First-principles data

At the r2SCAN+rVV10 level, the reaction La-O-H* + TiCl4 → La-O-TiCl3* + HCl (next cycle's ligand exchange; following O-H* + LaCp3 → O-La(C5H5)2* + CpH and then O-La(C5H5)2* + H2O → O-La(C5H5)(OH)* + CpH and then O-La(C5H5)(OH)* + H2O → O-La(OH)2* + CpH; the grafted La is bonded to two O and two OH of the surface) on α-cristobalite SiO2(101) surface with 4.9 single silanol groups/nm² (A_cell = 1.63 nm²) (remark: the starting surface has a lower form) shows an E_HOMO (slab, vs. vacuum, before reaction) of -7.07 eV, a slab LUMO energy relative to vacuum before the reaction step of -1.37 eV and an outward dipole change Δμ per cell (TS − initial surface) of -0.32 e Å.

At the r2SCAN+rVV10 level, the etch step (*O)Si(OH)3 + H2O(g) → *OH + Si(OH)4(g) (H2O breaking the last Si-O back bond; once the site has reacted with 2 H2O) on amorphous Si2N2O surface with 1.7 NH2/nm², 3.4 OH/nm² and 3.4 NH/nm² (initial coordination shell of the reacting Si: 4 O at 1.62, 1.62, 1.63 and 1.63 Å, scissile bond 1.62 Å, supercell area 1.18 nm²) (remark: one patch of a glass that a learned potential made; one site of one small amorphous model; the surface is metastable, as it has a lower form) shows a HOMO level of the slab before the etch step (E_vac = 0) of -5.84 eV and a lowest unoccupied level of the slab relative to the vacuum level before reaction of -1.36 eV.